Calculated properties

Lu2S3 (R-3m) was studied in HSE06+BSE (remark: doubtful), where its binding energy of the first direct exciton equals 0.317 eV and its lowest dipole-allowed exciton energy equals 3.251 eV.